compound, symmetry, functional, remark, result
Y₆Ir₂Sn, #71, r²SCAN, -, average volume of yttrium atoms by Bader partitioning 20.8 Å^3; average volume of iridium atoms by Bader partitioning 33.9 Å^3; average volume of tin atoms by Bader partitioning 45.2 Å^3
Tl3LaTe2O9, P63/mmc, r²SCAN, -, number of electrons in occupied 6s states per Tl atom 1.9; DOS-weighted average of E − E_VBM over occupied Tl 6s states -2.77 eV; number of electrons in occupied 6p states per Tl atom 0.5; DOS-weighted average of E − E_VBM over occupied Tl 6p states -2.65 eV; number of electrons in occupied 5d states per La atom 1.2; DOS-weighted average of E − E_VBM over occupied La 5d states -3.40 eV
La₃PdO, #62, r²SCAN, -, volume-normalized absorption cross section of a small nanosphere in water (400–700 nm) 28 μm²/μm³; volume-normalized absorption cross section of a small nanosphere in water (700–1350 nm) 5.7 μm²/μm³
TiVMn, #74, r2SCAN+SOC, -, spin-only magnetisation 0.07 T
MgPSeS2, C2/m, r²SCAN, -, r2SCAN Eg w/o SOC 2.83 eV
RbNpH₂Br₈, #2, r2SCAN+rVV10, -, energy above the ground-state hull 43 meV per atom; crystal binding energy relative to isolated atoms 2.94 eV/atom; volumetric mass density 4.06 g/cm³; SOC-corrected formation energy -1.087 eV/atom
ScMnGa, #74, r²SCAN, -, average volume of scandium atoms by Bader partitioning 12.5 Å^3; average volume of manganese atoms by Bader partitioning 17.8 Å^3; average volume of gallium atoms by Bader partitioning 21.2 Å^3
PbCu₂(SeO₃)₂Br₂, #63, r2SCAN shifted to the HSE06 gap, -, threshold energy for direct absorption of 1 per micrometer 3.11 eV; computed absorption onset energy minus bandgap 0.35 eV; threshold energy for direct absorption of 10 per micrometer 3.43 eV; 589 nm absorption coefficient due to k-conserving transitions 0.00 per μm; ideal PCE at 0.5 μm absorber thickness (direct transitions only) 3.3 %
Cs₂Rb₅Au₃O₂, #139, r2SCAN shifted to the HSE06 gap, -, ordinary index no at 589 nm (E ⊥ c) 1.97; RI at 589 nm (along c) 2.38
Cs₂ZnH₄, #62, r²SCAN, -, linear pressure coefficient of Eg 60.5 meV/GPa; computed volumetric deformation potential of the energy gap -0.88 eV; computed direct-gap volume deformation potential aV -0.99 eV; bulk modulus (K) 14.6 GPa
SrMnZrN₃, #11, r²SCAN, -, modulus of the manganese nuclear quadrupole coupling e²Qq/h 49.6 MHz; maximum manganese nuclear quadrupole resonance (NQR) frequency 14.9 MHz; zirconium electric field gradient (Vzz) 7.25 ×10²¹ V/m²; asymmetry parameter η of the Zr EFG tensor 0.01; modulus of the zirconium nuclear quadrupole coupling e²Qq/h 30.9 MHz; maximum zirconium nuclear quadrupole resonance (NQR) frequency 9.26 MHz
Sr₁₆Ru₁₅O₄₈, #2, r²SCAN, -, V/N 12 Å^3/atom
Li6Ho(BO3)3, P21/c, r²SCAN, -, average volume of lithium atoms by Bader partitioning 3.0 Å^3; average volume of holmium atoms by Bader partitioning 12.6 Å^3; average volume of boron atoms by Bader partitioning 1.7 Å^3; average volume of oxygen atoms by Bader partitioning 16.6 Å^3
Cu₆MgO₈, #225, r²SCAN, -, "CIE L* 59; CIELAB red-green coordinate a* 1; CIELAB b* (+ yellow, − blue) 2; metric chroma C*ab 2"
Cu₃Au₈Al₂, #12, r²SCAN, -, Cu-3d N(EF) per eV per Cu atom 0.14; Au-5d N(EF) per eV per Au atom 0.098; Al-3p N(EF) per eV per Al atom 0.57
Ta₅GeSi₂, #140, r²SCAN, -, volume-normalized absorption cross section of a small nanosphere in water (400–700 nm) 15 μm²/μm³; volume-normalized absorption cross section of a small nanosphere in water (700–1350 nm) 5.1 μm²/μm³
Cs2K5O2Cl3, I4/mmm, r2SCAN+rVV10, -, hole effective mass in the ab plane 1.4 m_e; hole effective mass along [001] 46 m_e
NdY₂In₃Se₆, #12, HSE06, 4f levels left out, computed Eg (direct) 1.64 eV
SrCaAu₂Al₂, #164, r²SCAN, -, average partial charge on strontium by Bader partitioning 1.42 e; average partial charge on calcium by Bader partitioning 1.38 e; average partial charge on gold by Bader partitioning -2.37 e; average partial charge on aluminum by Bader partitioning 0.97 e
YRh₂Si, #194, r²SCAN, -, absorptive part of the interband relative permittivity at 0.5 eV 60; absorptive part of the interband relative permittivity at 0.75 eV 76; absorptive part of the interband relative permittivity at 1 eV 40; absorptive part of the interband relative permittivity at 1.25 eV 32; absorptive part of the interband relative permittivity at 1.5 eV 29; absorptive part of the interband relative permittivity at 2 eV 21
SrCoOsO₆, #149, r2SCAN+U shifted to the HSE06 gap, -, computed absorption onset energy minus bandgap 0.09 eV; threshold energy for direct absorption of 10 per micrometer 2.22 eV; 589 nm absorption coefficient due to k-conserving transitions 2.8 per μm; ideal PCE at 0.5 μm absorber thickness (direct transitions only) 23.0 %
CsTmCoS₃, #63, r2SCAN+rVV10, -, stiffness coefficient c44 13.0 GPa; stiffness coefficient c55 28.1 GPa; stiffness coefficient c66 19.6 GPa
Y₄AlSe₃, #65, r2SCAN+rVV10, -, average volume of yttrium atoms by Bader partitioning 16.7 Å^3; average volume of aluminum atoms by Bader partitioning 34.3 Å^3; average volume of selenium atoms by Bader partitioning 32.0 Å^3
Ag₃NbS₄, #215, r2SCAN+rVV10 shifted to the HSE06 gap, -, long-wavelength refractive index 2.34; clamped-ion dielectric permittivity ε(∞) 5.49; n(589 nm) 2.52; Abbe's number 8.5; threshold energy for direct absorption of 1 per micrometer 2.91 eV; computed absorption onset energy minus bandgap 0.35 eV